First-principles data

GGA-PBE run on FeCoPt [P3m1] finished: calculated band-gap energy = 0.00 eV
PET-OMat-S (machine-learned potential) run on MgHgZn2S4 [P3m1] finished: elastic tensor component C44 = 21.18 GPa